DFT results

We ran PBEsol on the band of the O-H stretch of hydrogen-bonded OH bonded to Si (one mode per cell) at the reacting site after the step O-H* + HfCp(NMe2)3 → O-Hf(NMe2)3* + CpH on α-cristobalite SiO2(101) with 4.9 single silanols per nm² (1.6 nm² cell) (remark: not checked against measurements; the product may have lower forms; rough, from few k-points) and found that its infrared intensity (per cell, summed over both in-plane directions) is 2500 km/mol.